Compound, Case, Theory, Remark, Result
gaseous CH3CHSCH2CH3, -, ωB97M-V//ωB97X-D3(BJ), not checked against measurements, adiabatic electron affinity 0.46 eV
gaseous OiPr, name: isopropoxyl radical, ωB97M-V//ωB97X-D3(BJ), -, adiabatic electron affinity 1.72 eV
gaseous CHF2OCH3, name: difluoromethyl methyl ether, ωB97M-V//ωB97X-D3(BJ), not checked against measurements; the ion is at best metastable, "EA (adiabatic, anion made up of loosely associated fragments) -0.06 eV"
gaseous CF3CF=CH2, "name: 2,3,3,3-tetrafluoropropene", r2SCAN-D4//ωB97X-D3(BJ), this method's mean absolute error is over its lab check's limit; the ion is at best metastable, adiabatic electron affinity -0.24 eV